Relaxed structures from a DFT study of a free-standing (-111) film of 6 cation layers cut from monoclinic (P21/c) HfO2; bare, doped with 2 Sc for Hf and 1 O vacancy per 44 Å² cell

They can include metastable forms, forms that only their symmetry keeps from distorting, and reference structures, such as a clean host or a free molecule. Many lattices were held, and may come from another functional. Learned potentials proposed many of the starting structures, and made any amorphous part.

A film (22 Hf, 47 O and 2 Sc atoms), relaxed in r2SCAN+rVV10:
71
Lattice="6.6928 0 0 3.2212 6.5086 0 0 0 31.8" pbc="T T F"
O 8.49 4.373 7.001
O 5.53 3.534 7.446
O 0.304 0.201 7.562
Hf 3.548 4.486 7.898
O 3.388 2.385 7.967
O 3.996 0.011 8.132
Hf 5.372 1.594 8.17
Hf 7.135 4.468 8.43
Hf 2.083 0.886 8.458
O 7.324 2.329 8.957
O 5.143 5.414 9.155
O 2.351 4.622 9.49
O 5.134 1.843 10.135
O 2.367 1.146 10.512
O 6.878 4.243 10.735
Hf 7.078 2.076 11.056
O 0.208 0.04 11.239
Hf 5.366 5.609 11.281
Hf 8.821 4.975 11.483
O 4.055 4.068 11.56
Hf 3.858 2.059 11.759
O 7.326 6.39 12.062
O 1.898 2.953 12.265
O 5.773 2.243 12.619
O 5.172 5.946 13.307
O 9.059 5.205 13.68
O 3.632 1.814 13.881
Hf 7.085 6.128 14.19
O 6.905 4.116 14.439
Hf 2.134 3.209 14.474
Hf 5.6 2.545 14.639
O 0.819 1.644 14.655
Hf 3.878 6.135 14.875
O 4.105 3.943 15.232
O 5.365 0.538 15.408
O 5.788 6.379 15.754
O 1.969 3.417 16.488
O 5.831 2.751 16.836
O 3.649 5.866 17.006
Hf 3.862 3.682 17.383
Hf 5.624 0.747 17.581
O 7.504 5.693 17.703
Hf 2.387 0.072 17.776
O 3.718 1.675 17.772
Hf 7.36 3.694 18.064
O 0.874 1.49 18.354
O 5.382 4.59 18.571
O 2.559 4.045 18.924
O 5.534 0.7 19.65
O 2.52 0.264 19.95
O 7.134 3.335 20.16
Hf 0.681 1.208 20.496
Sc 5.616 4.679 20.736
O 4.194 3.228 20.847
Sc 2.307 4.11 20.938
Hf 4.102 1.238 21.007
O 7.449 5.65 21.537
O 3.896 5.724 21.642
O 2.107 2.036 21.769
O 6.075 1.631 21.988
O 3.989 1.136 23.109
O 5.813 4.195 23.064
O 2.11 4.179 23.158
Hf 7.302 5.631 23.516
Hf 3.938 5.218 23.648
Hf 2.346 2.201 23.82
Hf 5.667 2.2 23.833
O 5.409 6.494 24.267
O 9.092 6.462 24.314
O 3.974 3.232 24.602
O 7.351 2.431 24.799
